Q: What does LAK on r2SCAN geometries give for an O atom (bonded to 2 In and 2 Zn; 2.89 Å from the defect) at an O vacancy (charge 0; the missing O was bonded to 1 In and 2 Zn; nearest metals Zn at 1.6 Å, Zn at 1.7 Å, In at 1.9 Å, Zn at 3.0 Å and Zn at 3.0 Å) in amorphous 1:3:6 indium-gallium-zinc oxide (remark: such values missed their lab check; a learned potential made the glass)?
A: The ¹⁷O QCC (C_Q) is -2.85 MHz.

Q: What does harmonic transition-state theory on rev-vdW-DF2 give for CHNH* → HCN* + H* on Ru(10-11) (remark: this method missed its lab check on barriers)?
A: The log10 k_f(200 °C) in s⁻¹ is 3.0, the log10 k_f(300 °C) in s⁻¹ is 4.8, the log10 k_f(400 °C) in s⁻¹ is 6.1 and the log10 k_b (s⁻¹ per site, unit coverages) at 300 °C is 3.1.